{"formula": "tetragonal ErSF", "sg": "P4/nmm", "xc": "optB86b-vdW+U+SOC", "remark": "not the ground state", "total magnetic moment per atom [Bohr magnetons per atom]": 0.96}